Calculated properties

crystal, space group, experimental value, functional, remark, crystallographic density Dx [g cm⁻³]
Ni2Ag2AsO6, C2/m, -, r2SCAN+U, -, 6.30
Ca8Pd2Ag, Cm, -, r2SCAN, elastically unstable, 3.05
Zn4AgRhLa2, Amm2, -, r2SCAN, elastically unstable, 7.76
CuZnPdF6, P-31c, -, r2SCAN, -, 5.30
Au2BaF12, P-4m2, -, r2SCAN+rVV10, elastically unstable, 5.00
Sn4Au3CuCa2, P-4m2, -, r2SCAN, -, 8.55
Eu2GeS4, P2_1/m, "density 4.8 g/cm³ (Sr2GeS4 type, X-ray density)", r2SCAN, -, 4.91
Cu5Co, C2/m, -, r2SCAN, -, 9.12
Ag2BaSiTe2S2, C2, -, r2SCAN+rVV10, -, 5.45
RbSbB2O6, Pmn2_1, -, r2SCAN, -, 4.04
V2CrSe4S2, P3m1, -, r2SCAN+rVV10, -, 4.88
InRhBa2, Amm2, -, r2SCAN, elastically unstable, 5.63